At the rev-vdW-DF2 level, the reaction cyclo[CH(SiCl3)CHCHCHCH]* → cyclo[CH(SiCl2)CHCHCHCH]* + Cl* on Si-terminated TaSi2(10-12) (remark: not checked against measurements) shows a reaction energy (each species adsorbed separately) of -1.01 eV. According to r²SCAN, an interstitial C atom (C_{i}) in face-centered cubic Ir (lowest-energy state along the hop path) (remark: the same calculation in PBEsol missed its lab check) has an isotropic principal value of the elastic dipole (positive if it expands the crystal) of 19.2 eV. At the PBE0-D3(BJ)//ωB97X-D3(BJ) level, the gas-phase DI process e⁻ + MoO2(NH2) → 2e⁻ + MoO2⁺ + NH2 (remark: not checked against measurements) shows a thermochemical threshold energy at 0 K of 12.81 eV. At the LAK on r²SCAN geometries level, an In atom (bonded to 6 O at 2.13 to 2.29 Å) in In2O3 in the amorphous state (undefected host, quenched structure no. 2) (remark: such values missed their lab check, which had only other elements; a learned potential made the glass) shows a quadrupole coupling C_Q of ¹¹⁵In of -199 MHz. According to rev-vdW-DF2, the reaction CH3O* → CH3* + O* on Mo(111) (remark: this method missed its lab check) has an activation barrier from the adsorbed reactant of 1.23 eV. At the r²SCAN on r²SCAN+rVV10 geometries level, a slab model of the tetragonal Hf0.5Zr0.5O2 (101) surface (P42/nmc, free-standing, 3 cation layers) (cations ordered in alternating Hf and Zr planes, 4 H2O added to each face of the 45 Å² surface cell, Miller indices for a 3.6 × 3.6 × 5.2 Å cell) (remark: not checked against measurements) shows an energy of the crystal that it was cut from relative to the bulk monoclinic (P21/c) phase of 114.1 meV per cation. At the LAK on r²SCAN geometries level, an In atom (bonded to 5 O; 2.78 Å from the defect) at interstitial H (charge -1; as H on metal; nearest metals In at 1.8 Å, Zn at 2.3 Å, In at 2.8 Å, Zn at 3.0 Å and Zn at 3.1 Å) in amorphous In-Ga-Zn oxide (In:Ga:Zn = 4:2:3) (remark: such values missed their lab check, which had only other elements; a learned potential made the glass; usually not the lowest form at this charge) shows a quadrupole coupling C_Q of ¹¹⁵In of 119 MHz. At the ωB97X-D3(BJ) level, gaseous RuCl3Br (name: bromotrichlororuthenium) (remark: a ground state's spin is unsure) shows a zero-point energy of 0.131 eV, a lowest harmonic wavenumber of 81 cm-1 and a highest harmonic wavenumber of 456 cm-1. According to transition-state theory on rev-vdW-DF2//r²SCAN+rVV10, the etch step (*N)2SiF2 + H(g) → (*N)SiHF2 + *N• (H• breaking the Si-N back bond, from the Si side; once the site has reacted with 1 HF; the site also has a dative bond to *NH2) on Si3N4(0001) (β phase) covered by NH2 at 6.0 per nm² and NH at 6.0 per nm² (surface unit cell of 1.50 nm²) (remark: r2SCAN+rVV10 missed its lab check on barriers; a lower path may exist; semilocal DFT tends to lower or remove radicals' barriers) has a log10 of the rate of crossing the barrier in s⁻¹ (from the gas at 1 Torr, per free site, 25 °C) of 1.8, a log10 of the rate of crossing the barrier in s⁻¹ (from the gas at 1 Torr, per free site, 250 °C) of 3.0, a log10 of the rate of crossing the barrier in s⁻¹ (from the gas at 1 Torr, per free site, 600 °C) of 3.6 and a log10 of the rate constant of crossing the barrier in s⁻¹ (from the adsorbed state, 25 °C) of 7.5. According to r²SCAN+rVV10//rev-vdW-DF2, WOCl3* → WOCl2* + Cl* on the Si-terminated tetragonal WSi2(112) surface (remark: this method puts whole depositions too far uphill; the surface itself rearranges) has a reaction energy (each species adsorbed separately) of -1.02 eV. According to LDA on r²SCAN+rVV10 geometries, a free-standing wurtzite (P6_3mc) GaN(11-20) slab with 10 cation layers (H2O adsorbed on both faces, 3 per 29 Å² on each) (remark: the same calculation in r2SCAN+rVV10 missed its lab check) has a surface energy (mean of both faces, relative to the crystal and free H2O at 0 K) of -1.46 J/m² and an energy change from the bare film (per H2O taken up, negative if favorable) of -2.082 eV. According to r²SCAN on r²SCAN+rVV10 geometries, the reaction Si-N + H2 → Si-H + H-N of one molecule with one Si-N bond in SiBCN glass (H atomic fraction 8%, model stoichiometry Si28B24N54C8H10) (mean value for 3 representative bonds) (remark: the same calculation in r2SCAN+rVV10 missed its lab check on reaction energies; the glass is a bond-switching model; this glass's gap and easiest reactions may be those of defects; many such bonds gave no path; at some sites the attacked bond doesn't fully break) has a reaction energy (from the free gas and the empty glass, negative if favourable) of 1.60 eV. At the ωB97M-V//ωB97X-D3(BJ) level, the formation of the Nb(SH)4⁺/SH⁻ ion pair in electron collisions with free Nb(SH)5 molecules (remark: not checked against measurements) shows a thermochemical threshold energy at 0 K of 7.01 eV. At the scalar-relativistic LDA level, the O + Ta system (two neutral atoms in free space) (state: lowest found, energy reference: free atoms) (remark: not checked against measurements; lacks spin-orbit coupling, which matters here) shows an interaction energy (0.8 Å apart) of 139.9 eV, an interaction energy (0.9 Å apart) of 76.66 eV, an interaction energy (1 Å apart) of 40.80 eV, an interaction energy (1.1 Å apart) of 19.58 eV, an interaction energy (1.2 Å apart) of 6.350 eV and an interaction energy (1.3 Å apart) of -1.684 eV. According to r²SCAN+rVV10, tetragonal (P42/nmc) Hf0.5Zr0.5O2 with Ba on 3.12% of the cation sites and compensating vacancies on 1.56% of the O sites (clamped to the polar phase's (001) plane at -2% biaxial strain, in its own lowest orientation, one quasi-random Zr16Hf15BaO63 cell) (remark: the tetragonal cell is distorted, and is tetragonal only on average) has an effective coordination number of O of 3.4 and a mean bond length of O of 2.137 Å. According to PBE0-D3(BJ)//ωB97X-D3(BJ), the gas-phase dissociative ionization e⁻ + GeMe3(O2CH) → GeMe3⁺ + O2CH + 2 e⁻ (remark: not checked against measurements) has a thermochemical threshold energy at 0 K of 10.63 eV. According to r²SCAN-D4//ωB97X-D3(BJ), the reaction BH2(PH3)(g) + e⁻ → BH2⁻(g) + PH3⁺(g) + e⁻ (remark: not checked against measurements; a ground state's spin is unsure) has a thermochemical threshold energy at 0 K of 10.90 eV. At the PBEsol on rescaled r²SCAN geometries level, a freestanding 1.17-nm-thick (010)-oriented thin film of NiSi (Pnma, No. 62) (7 atomic planes, ordered array of 3.5 F adatoms per nm² on the upper surface) shows a density of states at the Fermi level (per atom of the conductor) of 0.324 states/(eV atom). According to r²SCAN+rVV10, Zn single atom + V_Se(top) in free-standing 1T-PtSe2 monolayer (adsorbed state for incidence from below) has a Bader charge of Zn of 0.77 e, a Hirshfeld moment of Zn of 0.00 μB, a net spin moment of 0 μB, a shortest Zn-Se distance of 2.31 Å and a shortest Zn-Pt distance of 2.42 Å. At the HSE06 level, an interstitial H atom (H_{i}) in HfO2 (Pca21, No. 29) (energetically preferred configuration in each charge state) (remark: not checked against measurements) shows a lowest principal value of the elastic dipole (positive if it expands the crystal) (charge +1, Fermi level at the valence band top) of -1.8 eV, a middle principal value of the elastic dipole (positive if it expands the crystal) (charge +1, Fermi level at the valence band top) of 3.6 eV and a highest principal value of the elastic dipole (positive if it expands the crystal) (charge +1, Fermi level at the valence band top) of 5.3 eV. According to RPBE, a regular Ga-O bond near the interface of amorphous HfO2 on amorphous InGaZnO4 (1.4 Å into the amorphous InGaZnO4 from interface 2, total charge 0, reaction: among the atoms of Ga-O + H2, a step that breaks Ga-O and H-H and forms Ga-O, In-H, Zn-O and O-H) (remark: one path at one site in one model; not checked against measurements) has a reaction energy (final less initial state) of -0.12 eV. At the RPBE on rescaled rev-vdW-DF2 geometries level, Ge in place of one Rh atom 1.2 Å below the Rh(110) surface (remark: the same calculation in rev-vdW-DF2 missed its lab check on pure metals) shows a substitution energy (Ge taken from solid Ge, Rh returned to solid Rh) of -1.15 eV and a segregation energy (from the like site 5.2 Å deep, negative if this site is favored) of -0.40 eV. According to r²SCAN-D4//ωB97X-D3(BJ), the gas-phase ion-pair formation e⁻ + In(CF3)2 → In(CF3)⁺ + CF3⁻ + e⁻ (remark: not checked against measurements) has a thermochemical threshold energy at 0 K of 7.31 eV. At the r²SCAN+rVV10 level, a surface Al atom (bonded to 4 N; 2.4 Å below the surface's top heavy atom; one of 6 alike) of AlN(10-10), with one F on each top Al and one H on each top N shows a shortest bond length Al-N of 1.88 Å and a longest bond length Al-N of 1.89 Å.